We ran PBEsol on Ta impurity at the Σ5 (210)[001] symmetric tilt grain boundary in face-centered cubic Rh (one segregated atom for every 0.81 nm² of boundary) (remark: the same calculation in r2SCAN missed its lab check) and found that its segregation energy at the most stable site, relative to a substitutional site in bulk Rh (negative = favorable segregation) is -0.12 eV.